Computed values

Crystal & Symmetry & System & Functional & Remark & Result \\
\hline
KAuS3 (0 0 1) surface & C2/c & d_slab = 6.9 Å & DFT-r2SCAN & - & surface energy 0.11 J/m² \\
ZnGaAlSe3Te & P1 & neutral Se vacancy (site 1 of 3), 35-atom cell & rMS-RPBEl & - & calculated widest gap near the Fermi level 1.979 eV; calculated gap between filled and empty levels 1.979 eV \\
CaYSn2 & P4/mmm & La(Y) center, x_La = 25% & DFT-PBEsol & - & density of states within about 0.4 eV of the Fermi level 0.592 states/eV per atom \\
BaAu3TlIn2 & Pm & - & DFT-r2SCAN & - & formation energy -0.51 eV per atom \\
Au3InSnBi & R3 & neutral H(i) center, supercell size: 24 atoms, reference: pure elements & TM & doubtful: it includes the strain energy of another functional's geometry & formation energy 0.72 eV \\
Y2Ir3PdGa4 & P-4m2 & neutral V(Ga) center (site 1 of 3), supercell size: 30 atoms, reference: pure elements & r2SCAN+SOC & - & formation energy 1.58 eV \\
Sr6Te5Se & C2/m & - & DFT-PBEsol & doubtful & electron effective mass 0.35 electron masses \\
K2SrCr2O8 & R-3m & neutral V(O) center (2-fold site), supercell size: 52 atoms & r2SCAN+rVV10 & - & net spin moment of the cell 2 μB \\
Pt3Ag2 & P1 & Pb(Ag) center (site 3 of 4), 1 out of 12 & DFT-HSE06 & - & density of states within about 0.4 eV of the Fermi level 0.506 states/eV per atom \\
Ti2NbIn & P4/mmm & - & DFT-r2SCAN & - & density of states within about 0.2 eV of the Fermi level 0.952 states/eV per atom; mean Fermi velocity 3.414 10⁵ m/s \\
MoPt5 (0 1 0) surface & Cmmm & d_slab = 11.8 Å & MEAM (force field) & - & surface energy 2.14 J/m² \\
Sr4BiBr5 & C2/m & neutral V(Br) center (site 3 of 3), supercell size: 30 atoms, reference: pure elements & DFT-r2SCAN & - & formation energy 4.43 eV \\